## AlMn2Cr(110) surface in P4/mmm, 8.0 Å thick layer
DFT (r2SCAN) results
remark: doubtful
work function Φ: 4.8 eV

## InPdHf(10-10) surface in P-62m, 6.6 Å thick layer
DFT (r2SCAN) results
work function Φ: 4.2 eV

## LaRu2GeN in Cmcm, (100) surface, 7.9 Å film
r2SCAN+SOC results
work function Φ: 3.7 eV

## InAuPd(11-20) surface in R-3m, 6.6 Å thick layer
DFT (r2SCAN) results
work function Φ: 4.5 eV

## PdMoV2, (110) slab, slab thickness of about 11 Å
HISS results
work function Φ: 4.4 eV

## Mo2ZrSiC4(11-20) surface in P3m1, 5.1 Å thick layer
AM05 results
work function Φ: 3.8 eV

## CaLa2Ni4Ga2 in C2/m, (010) surface, 6.2 Å film
DFT (r2SCAN) results
work function Φ: 3.0 eV

## LaIr2In2 in I4/mmm, (100) surface, 4.3 Å film
r2SCAN+SOC results
work function Φ: 3.8 eV

## BiCu3Ba2O6(101) surface in P4/mmm, 11.0 Å thick layer
r2SCAN+rVV10 results
work function Φ: 3.5 eV

## Ir2Ba(001) surface in P4332, 10.0 Å thick layer
DFT (PBEsol) results
work function Φ: 3.5 eV

## half-Heusler RuZrSb(110) surface, 11.1 Å thick layer
r2SCAN+SOC results
work function Φ: 3.9 eV

## Pd4W(10-11) surface in R-3m, 9.5 Å thick layer
r2SCAN+SOC results
work function Φ: 4.7 eV

## Fe6ScGe6(10-11) surface in P6/mmm, 7.5 Å thick layer
DFT (r2SCAN) results
remark: not the ground state
work function Φ: 4.5 eV

## PaCl4, (001) slab, slab thickness of about 8 Å
DFT (PBEsol) results
remark: doubtful
work function Φ: 4.6 eV

## Sn3VSSe7 in Cm, two-dimensional (2D) nanosheet, 2 layers thick
BEEF-vdW results
remark: doubtful
work function Φ: 5.9 eV

## InCuY(10-10) surface in P-62m, 12.9 Å thick layer
DFT (PBEsol) results
work function Φ: 3.4 eV

## LaAsS in Pnma, (010) surface, 9.8 Å film
DFT (r2SCAN) results
remark: doubtful
work function Φ: 4.2 eV

## PdSc, (110) slab, ~9 Å thick, outermost Sc replaced by Hf
DFT (PBEsol) results
work function Φ: 3.2 eV

## Au3BaGe, (100) slab, ~12 Å thick, indexed on the ordered crystal's axes, outermost Au replaced by Cu
DFT (PBEsol) results
work function Φ: 3.4 eV

## ZnCu6(11-20) surface in R-3, 10.1 Å thick layer
DFT (r2SCAN) results
work function Φ: 4.4 eV

## Ta4HfSi3(101) surface in I4/mcm, 11.3 Å thick layer
optB88-vdW results
work function Φ: 4.0 eV

## Ag8Ni(110) surface in I4/mmm, 18.0 Å thick layer
DFT (PBEsol) results
work function Φ: 4.5 eV

## GaPdO2(11-20) surface in R-3m, 7.3 Å thick layer
vdW-DF3-opt2 results
work function Φ: 4.8 eV

## TlAgO2(11-20) surface in R-3m, 12.0 Å thick layer
DFT (LDA) results
remark: doubtful
work function Φ: 5.6 eV

## Al2Fe5(0001) surface in R-3m, 11.6 Å thick layer
DFT (PBEsol) results
work function Φ: 4.1 eV

## PdNb, (100) slab, ~9 Å thick, indexed on the ordered crystal's axes, outermost Nb replaced by Hf
DFT (PBEsol) results
work function Φ: 4.2 eV

## CV2 in Pbcn, (001) surface, 12.5 Å film
r2SCAN+D3(BJ) results
work function Φ: 3.3 eV

## AuCo2Hf2(100) surface in P4/mbm, 3.5 Å thick layer
HSE03 results
work function Φ: 4.1 eV

## ZnNiTi4(110) surface in P4/mmm, 4.2 Å thick layer
DFT (LDA) results
work function Φ: 3.7 eV

## YLa4Se5(001) surface in I4/m, 11.9 Å thick layer
r2SCAN+SOC results
work function Φ: 2.4 eV

## PdSrSi(001) surface in P213, 6.5 Å thick layer
vdW-DF results
work function Φ: 2.9 eV

## CaInAs in P4/nmm, (110) surface, 11.7 Å film
DFT (PBEsol) results
work function Φ: 4.2 eV